Simulation summary

At the DFT (PBEsol) level, vacancy-assisted diffusion of substitutional N on C sites in diamond (C) (path: the lowest for long-range travel, charge 0) (remark: the same calculation in r2SCAN missed its lab check) shows a lowest eigenvalue of the saddle-point elastic dipole tensor relative to the orientation-averaged ground state (positive for lattice expansion) of -31.0 eV, a middle principal value of the elastic dipole difference between the transition state and the orientational average of the ground state, positive for expansion of 3.0 eV and a largest principal value of the saddle-point elastic dipole tensor relative to the orientationally averaged ground-state dipole tensor (positive for lattice expansion) of 11.8 eV.

According to DFT (r2SCAN), vacancy-assisted diffusion of substitutional Ti on Ir sites in Ir (path: the lowest for long-range travel) (remark: a rival form or path lies close; the same calculation in PBEsol missed its lab check) has a lowest eigenvalue of the saddle-point elastic dipole tensor relative to the orientation-averaged ground state (positive for lattice expansion) of -1.8 eV, a middle principal value of the elastic dipole difference between the transition state and the orientational average of the ground state, positive for expansion of 6.5 eV and a largest principal value of the saddle-point elastic dipole tensor relative to the orientationally averaged ground-state dipole tensor (positive for lattice expansion) of 20.2 eV.

At the DFT (PBEsol) level, vacancy-assisted diffusion of substitutional Si on Al sites in Al (path: the lowest for long-range travel) (remark: a rival form or path lies close; this method missed its lab check) shows a lowest eigenvalue of the saddle-point elastic dipole tensor relative to the orientation-averaged ground state (positive for lattice expansion) of -0.1 eV, a middle principal value of the elastic dipole difference between the transition state and the orientational average of the ground state, positive for expansion of 0.6 eV and a largest principal value of the saddle-point elastic dipole tensor relative to the orientationally averaged ground-state dipole tensor (positive for lattice expansion) of 4.2 eV.

According to DFT (r2SCAN), Be_i diffusion in polar orthorhombic HfO2 in Pca21 (path: the lowest for long-range travel along one line, charge +2) (remark: not checked against measurements) has a lowest eigenvalue of the saddle-point elastic dipole tensor relative to the orientation-averaged ground state (positive for lattice expansion) of -6.5 eV, a middle principal value of the elastic dipole difference between the transition state and the orientational average of the ground state, positive for expansion of -0.9 eV and a largest principal value of the saddle-point elastic dipole tensor relative to the orientationally averaged ground-state dipole tensor (positive for lattice expansion) of 6.1 eV.

At the DFT (r2SCAN) level, Cl_i diffusion in β-SiC (path: the lowest for long-range travel, charge +1) (remark: a rival form or path lies close; not checked against measurements) shows a lowest eigenvalue of the saddle-point elastic dipole tensor relative to the orientation-averaged ground state (positive for lattice expansion) of -12.2 eV, a middle principal value of the elastic dipole difference between the transition state and the orientational average of the ground state, positive for expansion of 6.1 eV and a largest principal value of the saddle-point elastic dipole tensor relative to the orientationally averaged ground-state dipole tensor (positive for lattice expansion) of 10.8 eV.

At the DFT (r2SCAN) level, Ni migration by the vacancy mechanism in hcp Ru in P63/mmc (path: the lowest for long-range travel, on Ru's site, paired with a vacancy of Ru) (remark: a rival form or path lies close; the same calculation in PBEsol missed its lab check) shows a lowest eigenvalue of the saddle-point elastic dipole tensor relative to the orientation-averaged ground state (positive for lattice expansion) of -0.2 eV, a middle principal value of the elastic dipole difference between the transition state and the orientational average of the ground state, positive for expansion of 1.1 eV and a largest principal value of the saddle-point elastic dipole tensor relative to the orientationally averaged ground-state dipole tensor (positive for lattice expansion) of 12.3 eV.

According to hybrid DFT (HSE06), Au_i diffusion in β-Ga2O3 in C2/m (path: the lowest for long-range travel along one line, charge +1) (remark: not checked against measurements) has a lowest eigenvalue of the saddle-point elastic dipole tensor relative to the orientation-averaged ground state (positive for lattice expansion) of -2.9 eV, a middle principal value of the elastic dipole difference between the transition state and the orientational average of the ground state, positive for expansion of -0.5 eV and a largest principal value of the saddle-point elastic dipole tensor relative to the orientationally averaged ground-state dipole tensor (positive for lattice expansion) of 3.4 eV.

At the DFT (PBEsol) level, vacancy-assisted diffusion of substitutional Cl on O sites in C-type Sc2O3 (path: the lowest for long-range travel, charge +3) (remark: a rival form or path lies close; not checked against measurements) shows a lowest eigenvalue of the saddle-point elastic dipole tensor relative to the orientation-averaged ground state (positive for lattice expansion) of -3.0 eV, a middle principal value of the elastic dipole difference between the transition state and the orientational average of the ground state, positive for expansion of -0.7 eV and a largest principal value of the saddle-point elastic dipole tensor relative to the orientationally averaged ground-state dipole tensor (positive for lattice expansion) of 15.3 eV.

According to DFT (PBEsol), vacancy-assisted diffusion of substitutional Nb on Rh sites in Rh (path: the lowest for long-range travel) (remark: a rival form or path lies close; this method missed its lab check) has a lowest eigenvalue of the saddle-point elastic dipole tensor relative to the orientation-averaged ground state (positive for lattice expansion) of -1.9 eV, a middle principal value of the elastic dipole difference between the transition state and the orientational average of the ground state, positive for expansion of 3.1 eV and a largest principal value of the saddle-point elastic dipole tensor relative to the orientationally averaged ground-state dipole tensor (positive for lattice expansion) of 14.5 eV.

At the hybrid DFT (HSE06) level, He_i diffusion in monoclinic ZrO2 in P21/c (path: the lowest for long-range travel within one plane, charge 0) (remark: not checked against measurements) shows a lowest eigenvalue of the saddle-point elastic dipole tensor relative to the orientation-averaged ground state (positive for lattice expansion) of 1.1 eV, a middle principal value of the elastic dipole difference between the transition state and the orientational average of the ground state, positive for expansion of 7.7 eV and a largest principal value of the saddle-point elastic dipole tensor relative to the orientationally averaged ground-state dipole tensor (positive for lattice expansion) of 10.1 eV.

According to DFT (r2SCAN), Ag migration by the vacancy mechanism in C54 TiSi2 in Fddd (path: the lowest for long-range travel along one line, on Ti's site, paired with a vacancy of Ti) (remark: a rival form or path lies close; not checked against measurements) has a lowest eigenvalue of the saddle-point elastic dipole tensor relative to the orientation-averaged ground state (positive for lattice expansion) of -0.1 eV, a middle principal value of the elastic dipole difference between the transition state and the orientational average of the ground state, positive for expansion of 6.3 eV and a largest principal value of the saddle-point elastic dipole tensor relative to the orientationally averaged ground-state dipole tensor (positive for lattice expansion) of 18.3 eV.

At the DFT (r2SCAN) level, F_i diffusion in rhombohedral perovskite LaAlO3 (path: the lowest for long-range travel, charge -1) (remark: rough, as the host's stress is far from linear; a rival form or path lies close; depends on the cell's size; not checked against measurements) shows a lowest eigenvalue of the saddle-point elastic dipole tensor relative to the orientation-averaged ground state (positive for lattice expansion) of -13.8 eV, a middle principal value of the elastic dipole difference between the transition state and the orientational average of the ground state, positive for expansion of 6.4 eV and a largest principal value of the saddle-point elastic dipole tensor relative to the orientationally averaged ground-state dipole tensor (positive for lattice expansion) of 27.3 eV.

At the DFT (r2SCAN) level, Na_i diffusion in Ge (path: the lowest for long-range travel, charge +1) (remark: this method missed its lab check) shows a lowest eigenvalue of the saddle-point elastic dipole tensor relative to the orientation-averaged ground state (positive for lattice expansion) of -3.7 eV, a middle principal value of the elastic dipole difference between the transition state and the orientational average of the ground state, positive for expansion of 5.0 eV and a largest principal value of the saddle-point elastic dipole tensor relative to the orientationally averaged ground-state dipole tensor (positive for lattice expansion) of 5.0 eV.

At the hybrid DFT (HSE06) level, P migration by the interstitial mechanism in HfSiO4 in I41/amd (path: the lowest for long-range travel along one line, charge -1) (remark: not checked against measurements) shows a lowest eigenvalue of the saddle-point elastic dipole tensor relative to the orientation-averaged ground state (positive for lattice expansion) of -11.8 eV, a middle principal value of the elastic dipole difference between the transition state and the orientational average of the ground state, positive for expansion of -3.3 eV and a largest principal value of the saddle-point elastic dipole tensor relative to the orientationally averaged ground-state dipole tensor (positive for lattice expansion) of 11.8 eV.

At the hybrid DFT (HSE06) level, H_i diffusion in cubic ZnS (path: the lowest for long-range travel, charge +1) (remark: not checked against measurements) shows a lowest eigenvalue of the saddle-point elastic dipole tensor relative to the orientation-averaged ground state (positive for lattice expansion) of -6.6 eV, a middle principal value of the elastic dipole difference between the transition state and the orientational average of the ground state, positive for expansion of -0.8 eV and a largest principal value of the saddle-point elastic dipole tensor relative to the orientationally averaged ground-state dipole tensor (positive for lattice expansion) of -0.8 eV.

According to DFT (PBEsol), vacancy-assisted diffusion of substitutional Al on In sites in InP (path: the lowest for long-range travel, charge -3) (remark: the same calculation in r2SCAN missed its lab check) has a lowest eigenvalue of the saddle-point elastic dipole tensor relative to the orientation-averaged ground state (positive for lattice expansion) of -4.1 eV, a middle principal value of the elastic dipole difference between the transition state and the orientational average of the ground state, positive for expansion of -2.1 eV and a largest principal value of the saddle-point elastic dipole tensor relative to the orientationally averaged ground-state dipole tensor (positive for lattice expansion) of 3.7 eV.

At the hybrid DFT (HSE06) level, vacancy-assisted diffusion of substitutional C on O sites in cubic Y2O3 in Ia-3 (path: the lowest for long-range travel, charge 0) (remark: a rival form or path lies close; not checked against measurements) shows a lowest eigenvalue of the saddle-point elastic dipole tensor relative to the orientation-averaged ground state (positive for lattice expansion) of 2.5 eV, a middle principal value of the elastic dipole difference between the transition state and the orientational average of the ground state, positive for expansion of 9.7 eV and a largest principal value of the saddle-point elastic dipole tensor relative to the orientationally averaged ground-state dipole tensor (positive for lattice expansion) of 15.2 eV.

At the DFT (PBEsol) level, vacancy-assisted diffusion of substitutional F on O sites in tetragonal GeO2 (path: the lowest for long-range travel along one line, charge +3) (remark: the pair may not be bound; a rival form or path lies close; not checked against measurements) shows a lowest eigenvalue of the saddle-point elastic dipole tensor relative to the orientation-averaged ground state (positive for lattice expansion) of -9.0 eV, a middle principal value of the elastic dipole difference between the transition state and the orientational average of the ground state, positive for expansion of 7.0 eV and a largest principal value of the saddle-point elastic dipole tensor relative to the orientationally averaged ground-state dipole tensor (positive for lattice expansion) of 13.5 eV.

At the DFT (PBEsol) level, Br migration by the interstitial mechanism in HfZrO4 in Pc (an ordered alloy, path: the lowest for long-range travel along one line, charge +1) (remark: a rival form or path lies close; not checked against measurements) shows a lowest eigenvalue of the saddle-point elastic dipole tensor relative to the orientation-averaged ground state (positive for lattice expansion) of -14.6 eV, a middle principal value of the elastic dipole difference between the transition state and the orientational average of the ground state, positive for expansion of -6.2 eV and a largest principal value of the saddle-point elastic dipole tensor relative to the orientationally averaged ground-state dipole tensor (positive for lattice expansion) of 15.4 eV.

According to hybrid DFT (HSE06), B_i diffusion in MgO (path: the lowest for long-range travel, charge -1) (remark: the supercell may bias an open shell's anisotropy; not checked against measurements) has a lowest eigenvalue of the saddle-point elastic dipole tensor relative to the orientation-averaged ground state (positive for lattice expansion) of -8.7 eV, a middle principal value of the elastic dipole difference between the transition state and the orientational average of the ground state, positive for expansion of 1.9 eV and a largest principal value of the saddle-point elastic dipole tensor relative to the orientationally averaged ground-state dipole tensor (positive for lattice expansion) of 14.5 eV.

At the DFT (PBEsol) level, vacancy-assisted diffusion of substitutional S on N sites in TiN (path: the lowest for long-range travel) (remark: a rival form or path lies close; not checked against measurements) shows a lowest eigenvalue of the saddle-point elastic dipole tensor relative to the orientation-averaged ground state (positive for lattice expansion) of -12.4 eV, a middle principal value of the elastic dipole difference between the transition state and the orientational average of the ground state, positive for expansion of 0.5 eV and a largest principal value of the saddle-point elastic dipole tensor relative to the orientationally averaged ground-state dipole tensor (positive for lattice expansion) of 28.1 eV.

According to DFT (r2SCAN), N_i diffusion in InGaZnO4 in P2/m (with its cations ordered, path: the lowest for long-range travel along one line, charge +3) (remark: a rival form or path lies close; not checked against measurements) has a lowest eigenvalue of the saddle-point elastic dipole tensor relative to the orientation-averaged ground state (positive for lattice expansion) of -7.7 eV, a middle principal value of the elastic dipole difference between the transition state and the orientational average of the ground state, positive for expansion of -6.4 eV and a largest principal value of the saddle-point elastic dipole tensor relative to the orientationally averaged ground-state dipole tensor (positive for lattice expansion) of 2.2 eV.

According to DFT (r2SCAN), vacancy-assisted diffusion of substitutional C on O sites in ZnO (path: the lowest for long-range travel, charge 0) (remark: a rival form or path lies close; not checked against measurements) has a lowest eigenvalue of the saddle-point elastic dipole tensor relative to the orientation-averaged ground state (positive for lattice expansion) of -5.0 eV, a middle principal value of the elastic dipole difference between the transition state and the orientational average of the ground state, positive for expansion of 6.6 eV and a largest principal value of the saddle-point elastic dipole tensor relative to the orientationally averaged ground-state dipole tensor (positive for lattice expansion) of 10.8 eV.

According to DFT (PBEsol), Sb_i diffusion in β-Si3N4 (path: the lowest for long-range travel along one line, charge +1) (remark: not checked against measurements) has a lowest eigenvalue of the saddle-point elastic dipole tensor relative to the orientation-averaged ground state (positive for lattice expansion) of -1.4 eV, a middle principal value of the elastic dipole difference between the transition state and the orientational average of the ground state, positive for expansion of 0.3 eV and a largest principal value of the saddle-point elastic dipole tensor relative to the orientationally averaged ground-state dipole tensor (positive for lattice expansion) of 0.3 eV.